DFT results

AM05 predicts that BaSrRuCdO6 (space group Cm) has a net magnetic moment μ of 0.20 μB per atom. rVV10 predicts that trigonal MnGe$_{2}$SeTe$_{2}$ (space group P3m1) (remark: not the ground state) has a net magnetic moment μ of 0.83 μB per atom.